We ran SOGGA on rhombohedral CoNbO3 (R-3) and found that its calculated minimum direct band gap is 0.387 eV. We ran HSE06 on GeClI (Pnma) and found that its calculated minimum direct band gap is 3.250 eV. We ran PBEsol+D3(BJ) on monoclinic AsNO (Cc) and found that its calculated minimum direct band gap is 2.907 eV. We ran r²SCAN+D3(BJ)-ATM on Li7TaO6 (R3) (+2.4% uniaxial strain along [0001], other dimensions held) and found that its calculated minimum direct band gap is 5.175 eV. When tetragonal CsZn4P2As (P4/mmm) is calculated with DD-r²SCANH, the calculated minimum direct band gap is 1.008 eV. When cubic Ba2LaVO6 (Fm-3m) is calculated with r2SCAN, the calculated minimum direct band gap is 1.937 eV. When monoclinic BVO (BiVO4) (C2) is calculated with optB88-vdW, the calculated minimum direct band gap is 2.754 eV. We ran r²SCAN+D4 on trigonal MgHg2Zn3S6 (P3m1) (pressure: 1.5 GPa) and found that its calculated minimum direct band gap is 1.307 eV.